| Crystal | Space group | System | Method | Result |
|---|---|---|---|---|
| rock-salt calcium monotelluride | - | -2% (111) biaxial strain | PET-OMAD-S (machine-learned potential) | elastic strain energy 5.638 meV per atom; half-trace of the in-plane stress tensor (compression negative) -1.448 GPa |
| Ca4Se3S | Pm-3m | - | PET-OMAD-S (machine-learned potential) | Hill shear modulus 34.36 GPa; Young's modulus E in the Hill approximation 84.52 GPa; highest Γ-point phonon frequency of the simulation cell 206.7 1/cm; alloy formation enthalpy from the Fm-3m parent compounds CaS and CaSe 11.12 meV per atom; Hill-averaged Poisson ratio 0.230; polycrystalline P-wave velocity 5.191 km/s |